a 6-layer stack of WS2 in AbA BcB CaC AbA CaC AbA stacking, sites lettered from the bottom, anions in capitals; rev-vdW-DF2 (remark: not checked against measurements); spacing between the facing atomic planes of layers 1 and 2 (from the bottom) 3.051 Å; spacing between the facing atomic planes of layers 2 and 3 (from the bottom) 3.051 Å; spacing between the facing atomic planes of layers 3 and 4 (from the bottom) 3.050 Å; spacing between the facing atomic planes of layers 4 and 5 (from the bottom) 3.051 Å; spacing between the facing atomic planes of layers 5 and 6 (from the bottom) 3.052 Å